Calculated properties

formula & space group & method & calculated Eg (with SOC) [eV] \\
\hline
Hf2MnIr & Fm-3m, cubic & r²SCAN & 0.00 \\
Ta2Ni2Ir & P4/mbm & r²SCAN & 0.00 \\